Calculated properties

## c-silicon, O-O pair (O_{i}–O_{i}), charge 0, Cs symmetry, local vibrational mode: the 2nd highest of 4, an asymmetric Si-O-Si stretch
PBEsol at r²SCAN's lattice results
vibrational wavenumber in the harmonic approximation using a cell with 64 sites and a single k point: 941 cm-1

## the 180° domain wall on (10-10) in wurtzite Al0.917Yb0.083N, the zigzag inversion boundary IDB*, one random arrangement of 216 sites
PBEsol on r²SCAN+rVV10 geometries results
remark: not checked against measurements
domain wall energy: 196 mJ/m²
mean energy barrier for one-step propagation of a planar domain wall: 480 mJ/m²

## tungsten carbide (P-6m2, hexagonal), W lattice sites left vacant at random, 5.9 per 100 lattice sites, or 12% of the W sites
PBEsol results
remark: some light atoms bonded to each other
smallest nearest-neighbour separation between tungsten atoms: 2.74 Å
d_min(W–C): 1.97 Å
smallest nearest-neighbour separation between carbon atoms: 1.43 Å

## 4H-silicon carbide, C-O pair (C_{i}–O_{i}), 4H polytype, charge +2, Cs symmetry, local vibrational mode: the 3rd highest of 6 found about its light atoms
HSE06 at r²SCAN's lattice results
remark: further local modes may be missing
harmonic vibrational wavenumber: 1087 cm-1

## aqueous cleavage of the Si-H bond of Si(OSiH3)2(SiH3)-H (a cluster model of silicon's native oxide) by water, 3 further explicit waters, in pure water, associative path
ωB97M-V/C-PCM//B3LYP-D4 results
remark: this method missed its lab check
Gibbs energy of activation at 25 °C taken as the largest increase from the reactants or any preceding minimum: 105.2 kJ/mol
per-bond log10 TST rate (rate in s⁻¹) in water alone at T = 25 °C: -5.6

## atomic I adsorbed on Si-terminated TiSi(210) (axes b < c < a)
r²SCAN+rVV10//rev-vdW-DF2 results
remark: the same calculation in rev-vdW-DF2 missed its lab check
adsorption energy (negative values indicate binding): -2.70 eV
formation energy (reference species: HI(g), H2(g)): -1.60 eV

## (001)Ge/Al2O3 structure, model's 80 Ge atoms bonded to four Ge in the Ge in a stack
PBEsol on HSE06 geometries results
remark: atoms' shifts narrowly missed their lab check; one small model of the interface
mean initial-state Ge 2p binding energy shift relative to the average in the Ge interior: -0.02 eV
initial-state Ge 2p XPS shift (minimum, referenced to the average peak position inside the Ge): -0.33 eV
initial-state Ge 2p binding energy shift (maximum value, zero at the mean line inside the Ge): 0.15 eV

## H-covered CoSi(100) surface with Co/Si termination (atomic H adlayer), 1.17 nm² cell
optB88-vdW//rev-vdW-DF2 results
remark: not checked against measurements
mean energy of formation per adsorbate from H2(g) at 0.9 per nm²: -0.19 eV
mean energy of formation per adsorbate from H2(g) at 7.7 per nm²: -0.22 eV
mean energy of formation per adsorbate from H2(g) at 10.2 per nm²: -0.22 eV
mean energy of formation per adsorbate from H2(g) at 12.8 per nm²: -0.18 eV
mean energy of formation per adsorbate from H2(g) at 15.4 per nm²: -0.13 eV
mean energy of formation per adsorbate from H2(g) at 17.9 per nm²: -0.11 eV

## CoCl2⁻ formation from gaseous CoCl2(OH2) by electron-induced dipolar dissociation with loss of H2O⁺
B2GP-PLYP-D3(BJ)//ωB97X-D3(BJ) results
remark: not checked against measurements; spin-contaminated
0 K thermochemical threshold energy: 10.49 eV

## amorphous Si3N4 with 4.3 NH2 and 4.3 NH per nm², WF6 adsorbed on a full inhibitor layer of acetylacetone (enol) (bound by Hacac + NH2* → C5H7O2* + NH3; 3.4 per nm²), 1.16 nm² cell
optB88-vdW//r²SCAN+rVV10 results
remark: not checked against measurements; one patch of a glass that a learned potential made; the slab has a lower form
energy change on adsorption of the intact molecule (negative if bound): -0.45 eV

## Σ5 (310)[001] symmetrical tilt grain boundary of CsCl-type RuAl with interstitial nitrogen, 1.18 solute atoms per nm²
PBEsol + Landauer transport results
remark: the same calculation in r2SCAN missed its lab check on pure metals' clean boundaries
impurity-induced excess boundary resistance (resistance × area): 0.19 fΩ m²
areal resistance: 2.42 fΩ m²
1 − T̄ (T̄ = mean electron transmission probability): 76.0 %
area-normalized Landauer conductance: 0.3141 ×10¹⁵ S/m²

## the gas-phase dissociative electron attachment e⁻ + CH2FCF3 → CF3CH2 + F⁻, parent molecule: 1,1,1,2-tetrafluoroethane
B2GP-PLYP-D3(BJ)//ωB97X-D3(BJ) results
remark: not checked against measurements
0 K thermochemical threshold energy: 1.25 eV

## reaction Cu(dmap)2* + O* → Cu(CH3N(CH3)CH2C(CH3)O)(dmap)* + OH* on Cu(111), dmap: 1-dimethylamino-2-propoxide
harmonic transition-state theory on r²SCAN+rVV10//rev-vdW-DF2 results
remark: the same calculation in rev-vdW-DF2 missed its lab check on barriers
log10(kf/s⁻¹) at 200 °C, per site at unit coverages: 4.7
log10(kf/s⁻¹) at 300 °C, per site at unit coverages: 6.2
log10(kf/s⁻¹) at 400 °C, per site at unit coverages: 7.3
lg(k_rev/s⁻¹) at 300 °C, site-normalised, unit coverages: 0.5

## the reaction CHOH* → COH* + H* on Ir(111)
harmonic transition-state theory on optB88-vdW//rev-vdW-DF2 results
remark: the same calculation in rev-vdW-DF2 missed its lab check on barriers
log₁₀ of the forward rate constant kf (s⁻¹) at 200 °C: 8.3
log₁₀ of the forward rate constant kf (s⁻¹) at 300 °C: 9.0
log₁₀ of the forward rate constant kf (s⁻¹) at 400 °C: 9.5
lg(k_rev/s⁻¹) at 300 °C, site-normalised, unit coverages: 3.1

## α-quartz SiO2(0001) with a geminal silanol density of 9.7 nm⁻², etch step (*O)2SiF2 + CHF3(g) → (*O)SiF3 + *OCHF2 (CHF3 breaking the Si-O back bond), 1.44 nm² cell
HSE06-D3(BJ)//r²SCAN+rVV10 results
calculated thin-slab bandgap (before the etch step, surface states included): 7.41 eV
highest occupied orbital energy of the initial slab on the absolute vacuum scale: -9.11 eV
vacuum-referenced lowest unoccupied eigenvalue of the slab prior to the step: -1.70 eV
calculated gap between the highest occupied and lowest unoccupied levels of the thin slab at the TS, including surface states: 4.34 eV
calculated gap between the highest occupied and lowest unoccupied levels of the thin slab with adsorbed products, including surface states: 7.47 eV

## interstitial O at the tetragonal WSi2(110)/Si-terminated 3C-SiC(111) coincidence interface, one solute atom per 0.71 nm², matched at 4:9 surface cells, rotated by 0.2°, SiC strained by -1.7% and -2.5%
r2SCAN results
remark: this method missed its lab check; an idealized interface, with no sites tried inside the SiC
Δ(2γ_int) per solute atom in the Rice-Wang model, solute on the WSi2 fracture surface (negative = embrittling): -0.13 eV
ΔW_sep (solute on the WSi2 fracture surface): -0.03 J/m^2